Computed values

Measurements on YMnO3 (hexagonal, P63cm) find a saturation moment per atom of 0.04 μB (in a saturating field, average per Mn over oxygen-deficient strained film on Al2O3 with coexisting ferromagnetic and antiferromagnetic regions, SQUID magnetometry). At the PBE+U level, h-YMO [P63cm] shows a net magnetic moment μ of 0.8 μB per atom. Measurements on Rh2MnSn (Fm-3m) find a saturation moment per atom of 0.775 μB (L21, spontaneous magnetisation at 4.2 or 5 K). According to RPBE, full-Heusler Rh2MnSn (remark: in its own antiferromagnetic order) has a net magnetic moment μ of 0.0 μB per atom. At the r²SCAN level, fluorite terbium dioxide [Fm-3m] (4f states included as valence states) (remark: in its own antiferromagnetic order) shows a net magnetic moment μ of 0.0 μB per atom. At the r2SCAN+D3 level, PrRu4P12 [Im-3] (remark: 4f moments left out) shows a net magnetic moment μ of 0.0 μB per atom. In the lab, ZrFe2 (Fd-3m) shows a saturation moment per atom of 1.07 μB (C15, 4.2 K). According to r2SCAN+D4, C15 ZrFe2 [Fd-3m] has a net magnetic moment μ of 1.2 μB per atom. According to rVV10, β1-trinickel silicide has a net magnetic moment μ of 0.0 μB per atom. At the LAK level, spinel LiTi2O4 [Fd-3m] shows a net magnetic moment μ of 0.1 μB per atom. At the r2SCAN+D3 level, AlB2-type uranium diboride shows a net magnetic moment μ of 0.4 μB per atom.